DFT results

HfN$_{8}$Nb$_{2}$Ti$_{5}$ (I4/mmm, #139) by PET-OMat-S (machine-learned potential) -> elastic constant C$_{44}$ 116.1 GPa, Poisson's ratio (Voigt–Reuss–Hill average) 0.274
AuCa$_{6}$CuPt (P312, #149) by PET-MAD-S 1.6 (machine-learned potential) -> average volume per atom 32.9 Å3/atom
AgAl$_{4}$Ge$_{2}$Y(11$\bar{2}$0) slab (R$\bar{3}$m, #166), 10.5 Å film by DFT (r2SCAN) -> work function Φ 4.33 eV
Au$_{4}$Cu$_{5}$Zn, (100)-oriented slab, about 13 Å thick (on the ordered crystal's own axes), with Hg for the outermost Au by WC -> calculated energy gap 0.00 eV
BiNa$_{2}$Rb(100) slab (Pmmn, #59), 10.9 Å film by DFT (LDA) (remark: doubtful: it includes the strain energy of another functional's geometry) -> surface energy γ 0.34 J m-2
Sc3Pt2Ag3 (P-62m) by hybrid DFT (HSE06) (remark: doubtful: it includes the strain energy of another functional's geometry) -> formation energy -0.79 eV atom⁻¹
AlFe$_{3}$Y$_{2}$ (P6$_{3}$/mmc, #194), neutral Y on the Fe site, 36-atom cell by DFT (r2SCAN) -> mean density of states in a window of roughly ±0.4 eV centred on E$_{F}$ 0.926 states/eV per atom, spin polarization ratio near the Fermi energy -41.27 %, total magnetic moment per cell 32.26 μB, maximum site-projected spin moment 2.687 μB
Pb$_{5}$S$_{3}$Te$_{2}$ (R$\bar{3}$m, #166) by HISS -> calculated energy gap 0.95 eV
Al$_{2}$NY$_{6}$ (Fm$\bar{3}$m, #225) by DFT (LDA) -> mean density of states in a window of roughly ±0.2 eV centred on E$_{F}$ 0.723 states/eV per atom
K2PtSb2 (Cmcm), (010) surface, 14.5 Å film by SCAN+rVV10 (remark: doubtful: it includes the strain energy of another functional's geometry) -> surface energy γ 0.28 J m-2
FOSm(010) slab (Pnma, #62), 3.7 Å film by DFT (r2SCAN) -> surface energy γ 0.67 J m-2
ScZn$_{3}$Zr$_{12}$ (P4/mmm, #123), Zr-site W (site 3 of 5), 1 in 24 by DFT (PBEsol) -> substitution energy 0.98 eV